DFT results

When zinc-blende AlP (F-43m) is calculated with GGA-PBE (remark: without LO-TO splitting), the top optical phonon is 426 cm⁻¹. Experiment gives it a zone-centre TO phonon of 439.4 cm⁻¹ (zincblende, single crystal).

We ran GGA-PBE on CaAgP (P-62m) (+1% uniaxial strain along [0001]) and found that its energy relative to the unstrained cell is 0.574 meV/atom and its uniaxial stress, positive in tension is 1.009 GPa.